Calculated properties

gaseous PO2Cl, name: chlorodioxophosphorus
functional: binary-encounter-Bethe (BEB) theory on Hartree-Fock orbitals with an ωB97M-V threshold
remark: not checked against measurements
electron-impact ionisation rate coefficient for Maxwellian electrons at kT = 2 eV: 4e-17 m³/s
electron-impact ionisation rate coefficient for Maxwellian electrons at kT = 3 eV: 5.5e-16 m³/s
electron-impact ionisation rate coefficient for Maxwellian electrons at kT = 5 eV: 5.4e-15 m³/s
electron-impact ionisation rate coefficient for Maxwellian electrons at kT = 10 eV: 3.8e-14 m³/s

gaseous MoCl2(NMe2), name: dichloro(dimethylamido)molybdenum
functional: binary-encounter-Bethe (BEB) theory on Hartree-Fock orbitals with an ωB97M-V threshold
remark: not checked against measurements; Hartree-Fock's electronic state may differ from DFT's
electron-impact ionisation rate coefficient for Maxwellian electrons at kT = 2 eV: 4.3e-16 m³/s
electron-impact ionisation rate coefficient for Maxwellian electrons at kT = 3 eV: 3.5e-15 m³/s
electron-impact ionisation rate coefficient for Maxwellian electrons at kT = 5 eV: 2.3e-14 m³/s
electron-impact ionisation rate coefficient for Maxwellian electrons at kT = 10 eV: 1.2e-13 m³/s

gaseous Hdmae, name: 2-dimethylaminoethanol
functional: binary-encounter-Bethe (BEB) theory on Hartree-Fock orbitals with an ωB97M-V threshold
remark: not checked against measurements
electron-impact ionisation rate coefficient for Maxwellian electrons at kT = 2 eV: 2.9e-16 m³/s
electron-impact ionisation rate coefficient for Maxwellian electrons at kT = 3 eV: 2.2e-15 m³/s
electron-impact ionisation rate coefficient for Maxwellian electrons at kT = 5 eV: 1.5e-14 m³/s
electron-impact ionisation rate coefficient for Maxwellian electrons at kT = 10 eV: 8.6e-14 m³/s

gaseous GeCl3(NiPr2), name: trichloro(diisopropylamino)germane
functional: binary-encounter-Bethe (BEB) theory on Hartree-Fock orbitals with an ωB97M-V threshold
remark: not checked against measurements
electron-impact ionisation rate coefficient for Maxwellian electrons at kT = 2 eV: 4.7e-16 m³/s
electron-impact ionisation rate coefficient for Maxwellian electrons at kT = 3 eV: 4.2e-15 m³/s
electron-impact ionisation rate coefficient for Maxwellian electrons at kT = 5 eV: 3.1e-14 m³/s
electron-impact ionisation rate coefficient for Maxwellian electrons at kT = 10 eV: 1.8e-13 m³/s

gaseous AlMe2(dmp), name: (3-dimethylaminopropyl)dimethylaluminium
functional: binary-encounter-Bethe (BEB) theory on Hartree-Fock orbitals with an ωB97M-V threshold
remark: not checked against measurements
electron-impact ionisation rate coefficient for Maxwellian electrons at kT = 2 eV: 6.5e-16 m³/s
electron-impact ionisation rate coefficient for Maxwellian electrons at kT = 3 eV: 4.9e-15 m³/s
electron-impact ionisation rate coefficient for Maxwellian electrons at kT = 5 eV: 3.1e-14 m³/s
electron-impact ionisation rate coefficient for Maxwellian electrons at kT = 10 eV: 1.6e-13 m³/s

gaseous SOCl, name: chlorooxosulfur
functional: binary-encounter-Bethe (BEB) theory on Hartree-Fock orbitals with an ωB97M-V threshold
remark: not checked against measurements
electron-impact ionisation rate coefficient for Maxwellian electrons at kT = 2 eV: 1.1e-16 m³/s
electron-impact ionisation rate coefficient for Maxwellian electrons at kT = 3 eV: 1e-15 m³/s
electron-impact ionisation rate coefficient for Maxwellian electrons at kT = 5 eV: 7.6e-15 m³/s
electron-impact ionisation rate coefficient for Maxwellian electrons at kT = 10 eV: 4.4e-14 m³/s

gaseous Hf(NEtMe), name: (ethylmethylamido)hafnium
functional: binary-encounter-Bethe (BEB) theory on Hartree-Fock orbitals with an ωB97M-V threshold
remark: not checked against measurements; Hartree-Fock's electronic state may differ from DFT's
electron-impact ionisation rate coefficient for Maxwellian electrons at kT = 2 eV: 3e-15 m³/s
electron-impact ionisation rate coefficient for Maxwellian electrons at kT = 3 eV: 1.2e-14 m³/s
electron-impact ionisation rate coefficient for Maxwellian electrons at kT = 5 eV: 4.5e-14 m³/s
electron-impact ionisation rate coefficient for Maxwellian electrons at kT = 10 eV: 1.6e-13 m³/s

gaseous Zn(CH2SiMe3)Cl, name: chloro(trimethylsilylmethyl)zinc
functional: binary-encounter-Bethe (BEB) theory on Hartree-Fock orbitals with an ωB97M-V threshold
remark: not checked against measurements
electron-impact ionisation rate coefficient for Maxwellian electrons at kT = 2 eV: 3.5e-16 m³/s
electron-impact ionisation rate coefficient for Maxwellian electrons at kT = 3 eV: 3.3e-15 m³/s
electron-impact ionisation rate coefficient for Maxwellian electrons at kT = 5 eV: 2.4e-14 m³/s
electron-impact ionisation rate coefficient for Maxwellian electrons at kT = 10 eV: 1.3e-13 m³/s